Simulation summary

An O atom (of a hydroxyl; neighbours Zn at 2.03 Å (which has 4 O), In at 2.19 Å (5 O), Zn at 2.42 Å (5 O); H at 0.977 Å; 0.98 Å from the defect) at interstitial H (charge +1; as a hydroxyl; nearest metals Ga at 2.3 Å, Zn at 2.5 Å, Zn at 2.5 Å, In at 2.6 Å and Zn at 2.7 Å) in amorphous InGaZnO₄ (1 eV broadening, energy scale calibrated to ZnO's measured peak) was studied in LAK with a full core hole on r²SCAN geometries (remark: not checked against measurements; a learned potential made the glass), where its σ_peak (O K-edge absorption, 1st of 2 peaks) equals 1.34 Mb and its maximum cross-section σ_max of O K-edge absorption peak 2 of 2 equals 0.88 Mb.